## Si(100)-(2×1), with one Br on each dimer atom, recoil ejection of SiBr from the surface, kick along the outward normal to the group SiBr as a whole, which has 3 Si-Si bonds to the surface and whose Si lies 2.10 Å below the highest atom, 1.18 nm² cell at 0 K, one trajectory after a recoil of 17.36 eV
r²SCAN molecular dynamics results
kinetic energy of the SiBr along the normal (at 9.39 fs): 16.40 eV
kinetic energy of the SiBr along the normal (at 19.23 fs): 14.27 eV
kinetic energy of the SiBr along the normal (at 29.38 fs): 12.01 eV
kinetic energy of the SiBr along the normal (at 39.95 fs): 10.84 eV
kinetic energy of the SiBr along the normal (at 52.88 fs): 9.91 eV
kinetic energy of the SiBr along the normal (at 64.61 fs): 9.17 eV